Compound, Space group, Case, Functional, Remark, Result
SiHCl3(ads) on Si-terminated t-MoSi2(112) (I precoverage = 5.6 nm⁻²), -, periodic surface cell of 1.24 square nanometres, RPBE//rev-vdW-DF2, the same calculation in rev-vdW-DF2 missed its lab check on clean surfaces; the surface itself rearranges; the search may have missed a lower arrangement of the layer, adsorption energy E_ads (negative = bound) 0.27 eV; ΔE_ads relative to the clean surface (positive = weaker adsorption) 0.05 eV
amorphous InGaZnO_x (In/Ga/Zn molar ratio 1/4/1), -, "O atom (bonded to 1 Ga and 2 Zn; 2.91 Å from the defect) at interstitial H (charge +1; as a hydroxyl; nearest metals Ga at 2.3 Å, Zn at 2.3 Å, Ga at 2.4 Å, Ga at 2.5 Å and In at 2.8 Å)", r2SCAN, "such values missed their lab check; a learned potential made the glass; the sign means little, as η is near 1", electric quadrupole coupling constant C_Q of the O-17 nucleus -4.85 MHz; asymmetry ηQ of the quadrupole coupling tensor 0.97
rutile tin dioxide, P42/mnm, "Ca_Sn, charge -1, spin 1/2, about Cs symmetry, nucleus: O with 2 Sn at 2.12 to 2.14 Å and 1 Ca at 2.37 Å, with the most spin", r²SCAN on HSE06 geometries, -, oxygen-17 quadrupole coupling constant (QCC) -10.8 MHz; spin-up minus spin-down electron count in the atom's Voronoi cell 0.731 electrons
alpha-quartz silica, P3221, "Hf_Si-F_i associate, spin magnetic moments of 0 and 1 μB in charge states +1 and 0, respectively, metastable in charge state +1", DD-r²SCAN, the same atoms are lower as another defect; a lower electronic state was found; one vibration describes it poorly; such values missed their lab check, "S (q = +1, from the q = 0 geometry) 69; effective vibrational energy ħΩ of the charge +1 state along the +1/0 configuration coordinate 39 meV; S (q = 0, from the q = +1 geometry) 200; effective vibrational energy ħΩ of the charge 0 state along the +1/0 configuration coordinate 26 meV; PL band width W(0 K) for electron capture by the +1 state 1.23 eV"
amorphous SiC:H with a hydrogen content of 42 at.% (simulation cell Si40C44H60), -, "reaction Si-Si + CH3OH → Si-OCH3 + H-Si of one molecule with one Si-Si bond, d(Si–Si) = 2.4 Å, bond selected for a low-lying TS and product, attacked Si bonded to 3 C + 1 Si, leaving Si bonded to 3 C + 1 Si, angles 96°, 101°, 118° to the bond", r²SCAN on r²SCAN+rVV10 geometries, not checked against measurements; the glass is a bond-switching model, energy of the pre-reaction complex relative to the gas-phase molecule and the bare glass -0.11 eV
hafnon (hafnium silicate), -, "Ta_i, chemical potentials referenced to the elemental phases", r²SCAN with HSE06 band edges, a lower state may be missing; an unsure finite-size correction; not checked against measurements, formation energy with the Fermi level at midgap 6.00 eV; favored charge state for the Fermi level at the gap center 3 e
Si(111) with an on-top Cl monolayer (one per top Si) in which F replaces Cl at an areal density of 0.9 nm⁻², -, "recoil ejection of SiF from the surface, surface-normal impulse toward the vacuum on all of SiF, linked to the slab by 3 Si–Si bonds, its Si located 2.07 Å below the uppermost atom, 1.15 nm² cell at 0 K", r²SCAN molecular dynamics, not checked against measurements, "kinetic energy left in the outward centre-of-mass motion of SiF once free of the surface, estimated for a recoil of 7.732 eV 0.40 eV; kinetic energy left in the outward centre-of-mass motion of SiF once free of the surface, estimated for a recoil of 8.962 eV 1.77 eV"
Mg3CdTe4, P-43m, "Ti on Mg's site, an ordered alloy", r²SCAN+rVV10 with HSE06 band edges, such peaks were too low in GaN; this method missed its lab check on levels, PL peak position for radiative electron capture by the +1 charge state 1.19 eV
bixbyite yttrium oxide, -, "vanadium substitutional on Y, Y site in a shell of 6 O, mean radius 2.28 Å, charge states +1 and 0 with net moments of 1 μB and 2 μB respectively", r2SCAN, "a real capture probably passes through an excited state; such barriers missed their lab check, and real ones can be far lower", Marcus barrier for electron capture in charge state +1 0.45 eV
the aqueous equilibrium [TiO(H2O)5]²⁺ + C7H6O3 ⇌ [Ti(C7H5O3)(OH)(H2O)3]²⁺ + 2 H2O, -, "ligand, in any protonation state: salicylate", PBE0-D3(BJ)/SMD//B3LYP-D4 with 12 explicit outer waters, "not checked against measurements, and ωB97M-V/SMD's mean absolute error on binding constants is 2.5 log units", log10(Keq) at T = 25 °C 5.0
splitting of chemisorbed Al(CH2CHCH2)Cl2 into adsorbed Al(CH2CHCH2)Cl and a chlorine adatom on Al-terminated NiAl(100), -, -, harmonic transition-state theory on rev-vdW-DF2, this method missed its lab check on barriers, "log10 of the rate constant of the forward reaction in s⁻¹ at 200 °C 12.1; log10 of the rate constant of the forward reaction in s⁻¹ at 300 °C 12.3; log10 of the rate constant of the forward reaction in s⁻¹ at 400 °C 12.3; 300 °C reverse rate constant per site at unit coverages, log10(k/s⁻¹) 10.3; reactive sticking coefficient at 300 °C (log10) 0.0"
protonolysis reaction WOCl3I(g) + HI(g) → WOCl2I2(g) + HCl(g), -, -, ωB97X-D3(BJ), -, "ΔS‡ (298 K, 1 bar, singlet path, vs. separated reactants) -157.5 J/(mol K); ΔZPE‡ (singlet, relative to separated reactants) -0.7 kJ mol⁻¹"
BBr2CH2CH3 + Zn(C2H5)2 → BBr(CH2CH3)2 + Zn(C2H5)Br (gas-phase ligand exchange), -, -, PW6B95-D3(BJ)//ωB97X-D3(BJ), not checked against measurements, ΔH_rxn at 298 K -121.3 kJ mol⁻¹
bulk SnO2 (P42/mnm) in which I substitutes for 3.12 mol% of the O (dopant density 1.7×10²¹ cm⁻³), -, "neutral dopants repeated periodically, r2SCAN lattice constants of the undoped host, site symmetry m (Cs), SOC neglected", r2SCAN, "the same calculation in HSE06 missed its lab check; the host is distorted throughout the cell; another form is close in energy, and other methods may prefer it", calculated change in Eg with doping (host-like valence edge to host-like conduction edge) 0.268 eV
"SiH3CH3(ads) → SiH2CH3(ads) + H(ads) on Si-terminated CoSi2(111), PF3-precovered at 1.8 nm⁻²", -, periodic surface cell of 1.12 square nanometres, optB88-vdW//rev-vdW-DF2, the same calculation in rev-vdW-DF2 missed its lab check on clean surfaces' barriers; any barrier to entering the layer is left out, "Ea,app (from the gas-phase reactant) 0.15 eV"
interstitial oxygen near the SiO2/Si(110) heterointerface, -, "9.3 Å into the Si from interface 1, bonded to 2 Si at charge 0, Fermi level at the VBM of Si, against O2 molecules", HSE06, one site in one model; not checked against measurements, E_f (q = 0) -2.58 eV